Computed values

| Compound | Space group | Method | Remark | Result |
|---|---|---|---|---|
| gamma-molybdenum monocarbide | #187 | RPBE | without LO-TO splitting | maximum zone-center phonon frequency (no LO-TO splitting) 590 cm^-1 |
| WCrP2Cl2 | P-6m2 | DFT-LDA | - | DOS within ~0.2 eV of EF 0.821 states/eV per atom |